Computed values

AlZrC (space group P4/nmm) was studied in AM05 (remark: doubtful: it includes the strain energy of another functional's geometry), where its formation energy equals -0.56 eV per atom.

Within MACE-MPA-0 (machine-learned potential), ordered BaMnSn0.75Ge0.25 (space group I4mm) (remark: not the ground state) is found to have a formation energy of -0.25 eV per atom.

Within r2SCAN, TaZrB4 (space group Immm) is found to have a formation energy of -0.88 eV per atom.

Within SCAN+rVV10, In4PNSb2 (space group Amm2) is found to have a formation energy of 0.05 eV per atom.

ordered Cd0.5Mg0.5S0.25Te0.75 (space group Pmm2) was studied in PBEsol, where its formation energy equals -0.68 eV per atom.

Within LDA, Al2Ga2BP5 (space group R3m) is found to have a formation energy of -0.33 eV per atom.

Sc6In4GaSn (space group I4/mmm) was studied in PBEsol, where its formation energy equals -0.54 eV per atom.

Within vdW-DF-C09, Ag2Sc2Sr3O5Se2 (space group I4/mmm) (remark: doubtful: it includes the strain energy of another functional's geometry) is found to have a formation energy of -2.68 eV per atom.